DFT results

transition-state theory on r2SCAN+rVV10 run on amorphous SiO2 with 4.1 OH per nm², reaction O-H* + Mo(NtBu)2(NMe2)2 → O-Mo(NtBu)2(NMe2)* + HNMe2 (Mo(NtBu)2(NMe2)2 = bis(tert-butylimido)bis(dimethylamido)molybdenum) at a full inhibitor layer of acetic acid (bound by AcOH + OH* → C2H3O2* + H2O; 3.4 per nm²), 1.45 nm² cell, gas at 10 Pa (remark: not checked against measurements; an unconfirmed saddle; one patch of a glass that a learned potential made; the separated products may be too high; the slab has a lower form; with estimated vibrations) finished: log10 of the net rate per site in s⁻¹, ignoring competing reactions (150 °C) = -2.9, log10 of the net rate per site in s⁻¹, ignoring competing reactions (250 °C) = -3.6, log10 of the net rate per site in s⁻¹, ignoring competing reactions (350 °C) = -4.0